The (110) surface of W8Ru (I4/mmm) (13.3 Å film) was studied in DFT (PBEsol), where its surface energy equals 3.6 J/m2. Within vdW-DF-C09, thiospinel Lu2FeS4 is found to have a density of states within about 0.4 eV of the Fermi level of 0.489 states/eV per atom, a spin polarisation near the Fermi level of -97.66 % and a largest spin moment on one atom of 3.364 μB. A Re_Ta center in anti-CdI2-type Ta2C (1/18 substitution) was studied in rev-vdW-DF2, where its density of states within about 0.4 eV of the Fermi level equals 0.313 states/eV per atom. A Hf_Ti center in cubic Ti2WAl (No. 225) (1/16 substitution) was studied in r2SCAN+SOC, where its substitution energy equals 0.4 eV. A Ge_Ga center in tetragonal Ti3Pt2Ga (No. 123) (1/4 substitution) was studied in HSE06 hybrid DFT, where its substitution energy equals -0.1 eV. A Ta_Te center (3-fold site) in tetragonal Ga2Te5 (No. 87) (1/20 substitution) was studied in DD-r2SCANH, where its net spin moment of the cell equals 1 μB and its largest spin moment on one atom equals 0.526 μB. Within HSE06 hybrid DFT, an Ag_Au center in L10 AuCu (No. 123) (1/16 substitution) is found to have a substitution energy of 0.2 eV. trigonal BaOsFeO6 (11-20) (No. 149) (7.6 Å thick film) was studied in DFT (PBEsol) (remark: doubtful: the gap is so narrow that the bands may be crossed or inverted), where its calculated band gap equals 0.0 eV. Within DFT-LDA, a thin film exposing the (11-20) face of RuB (thickness of about 7 Å, with substitution of the outermost Ru by Os) is found to have a work function of 5.2 eV. A neutral Ga_P center (next to 4 Al) in orthorhombic In2GaAl4P7 (No. 44) (28 atoms per supercell) was studied in TM (remark: doubtful: the moment doesn't fit the electron count, so bands are partly filled on this k-mesh), where its net spin moment of the cell equals 1.63 μB and its largest spin moment on one atom equals 0.299 μB. rhombohedral Pt2PdNi5 (No. 160) was studied in DFT (PBEsol), where its density of states within about 0.4 eV of the Fermi level equals 1.457 states/eV per atom, its spin polarisation near the Fermi level equals -59.38 % and its largest spin moment on one atom equals 0.771 μB. Within DSH, Rh substituting for Zn in ZnMoO4 (P2/c) (1 in 4) is found to have a calculated widest gap near the Fermi level of 2.015 eV, a calculated gap between filled and empty levels of 0.000 eV, a net spin moment of the cell of 1 μB and a largest spin moment on one atom of 0.419 μB. Experiment gives undoped ZnMoO4 (wolframite, P2/c) a band gap of 3.22 eV. trigonal Sr2Ag2PBi (11-20) (No. 156) (9.3 Å thick film) was studied in HSE06 hybrid DFT (remark: doubtful: it includes the strain energy of another functional's geometry), where its surface energy equals 0.5 J/m2. Within DFT (PBEsol), a Ge_Al center (site 1 of 6) in monoclinic ordered Ta0.25Nb0.75Al3 (No. 10) (1/24 substitution) is found to have a density of states within about 0.4 eV of the Fermi level of 0.219 states/eV per atom. Within DFT-LDA, tetragonal Ti2CrRh (110) (No. 123) (10.6 Å thick film) is found to have a density of states within about 0.2 eV of the Fermi level of 1.115 states/eV per atom, a spin polarisation near the Fermi level of -4.59 % and a largest spin moment on one atom of 1.306 μB. monoclinic Ag2F5 (100) (No. 15) (13.5 Å thick film) was studied in DFT (PBEsol), where its density of states within about 0.2 eV of the Fermi level equals 0.401 states/eV per atom. Within rev-vdW-DF2, a thin film exposing the (100) face of LaPdSb2 (thickness of about 9 Å, with substitution of the outermost Sb by As) is found to have a density of states within about 0.2 eV of the Fermi level of 0.577 states/eV per atom. The (010) surface of Sr2GaSbP (P21/m) (4.4 Å film) was studied in HSE06 hybrid DFT, where its ionization energy equals 3.5 eV. Within HISS, a Ta_Ca center (site 2 of 3) in trigonal Ca2MgAg3 (No. 164) (1/12 substitution) is found to have a density of states within about 0.4 eV of the Fermi level of 0.437 states/eV per atom. Within r2SCAN+D3(BJ), a neutral Al_As center in trigonal ordered AlAs0.25Sb0.75 (No. 156) (72 atoms per supercell) (remark: doubtful: the moment doesn't fit the electron count, so bands are partly filled on this k-mesh) is found to have a net spin moment of the cell of 1.5 μB and a largest spin moment on one atom of 0.234 μB. monoclinic CdHg2SeTe2 (No. 5) was studied in DFT (PBEsol), where its lattice constant a equals 6.372 Å, its lattice constant b equals 19.13 Å and its lattice constant c equals 4.501 Å. monoclinic Sc2Mn2Ga2C (100) (No. 12) (13.0 Å thick film) was studied in r2SCAN meta-GGA (remark: doubtful), where its largest spin moment on one atom equals 3.672 μB. monoclinic Hf2NiSi2 (010) (No. 12) (7.7 Å thick film) was studied in vdW-DF3-opt2, where its calculated band gap equals 0.0 eV. Within SOGGA, tetragonal NbRu3 (100) (No. 139) (5.8 Å thick film) is found to have a density of states within about 0.2 eV of the Fermi level of 1.411 states/eV per atom.